Calculated properties

Formula, Symmetry, System, Theory, Remark, Result, experiment
zinc gallate spinel, -, -, G0W0 with the Bethe-Salpeter equation (from r²SCAN), "estimated for the indirect exciton, with the direct one at 4.98 eV", calculated optical gap E_opt from G_0W_0 plus the Bethe-Salpeter equation 4.73 eV, -
BaBiO3, Pm-3m, -, r2SCAN, -, incompressibility 122 GPa, BaBiO3 (C2/m): bulk modulus 157 GPa (high-pressure X-ray diffraction)
CaGe₄O₉, C2, -, DD-RSH-CAM with spin-orbit coupling, -, calculated electronic band gap 7.1 eV, -
Y₃AlO₆, Cmc2₁, S in an interstitial position, "the study of a defect (r²SCAN, against HSE06's band edges)", -, "defect formation energy (DFE) with EF at the center of the band gap, under defect-favoring growth conditions 4.00 eV; midgap interstitial formation energy E_form relative to the elemental phase 3.54 eV", -
Zn₅Al₇, P3̄m1, -, "r²SCAN, from the Fermi surface", -, ⟨ωp⟩ 8.71 eV, -
Y₅Ru₂O₁₂, C2/m, -, r2SCAN, -, elongation of the Wulff shape 1.17; equilibrium crystal shape (ECS) flatness 1.14; fraction of the Wulff shape covered by the predominant {hkl} family 50 %; ⟨γ⟩_Wulff 1.249 J/m2; formation energy of a 5 nm nanoparticle -2.873 eV atom⁻¹; equilibrium morphology sphericity 0.88, -
Ti3Ga2N, P4132, -, "r²SCAN, harmonic", -, "softest optical mode frequency at the Γ point (r2SCAN, negative for an unstable mode) 108 cm⁻¹; max. phonon frequency at q = 0 (r2SCAN, without NAC) 541 cm⁻¹; ω_min at cell-doubling q-points (r2SCAN, negative if imaginary) 90 cm⁻¹; largest imaginary phonon frequency (r2SCAN, given as negative, 0 if none) 0 cm⁻¹; highest frequency in the r²SCAN phonon dispersion 543 cm⁻¹; centre of gravity of the r²SCAN vibrational density of states 264 cm⁻¹", -
Zr₂IrGa₈, P4/mmm, -, r2SCAN, -, ρ 8.24 g/cm^3; E_compound − E_competing phases 17 meV atom⁻¹; cohesive energy Ec 4.24 eV atom⁻¹; density of states at the Fermi level 0.35 per eV per atom, -
NaTbCdTe3, Cmcm, -, r²SCAN+rVV10, 4f moments left out, magnetic moment 0.0 μB/atom, -
Sr₇HfN₆, Pbcn, -, r2SCAN, -, magnetic moment 0.0 μB/atom, -
La₃Bi₃O₁₁, Pn3̄, (111) surface, r2SCAN, -, surface energy γ 0.4 J/m2, -
Mn₂FeSn₃, Cmmm, (001) surface, r2SCAN, -, surface energy γ 0.9 J/m2, -
Dy2Ta3Ge4, Pnma, (010) surface, r2SCAN, -, work function 4.4 eV, -
Mg₃ZnS₄, Pmn2₁, (120) surface, r²SCAN+rVV10, -, surface energy γ 0.7 J/m2, -
Cd₄TeSe₂S, I4̄2m, -, r2SCAN, no self-trapped carrier was found, self-trapped hole (STH) binding energy 0.00 eV, -
Hf₂Ge, P6̄2m, (202̄1) surface, r2SCAN, -, surface energy γ 2.1 J/m2, -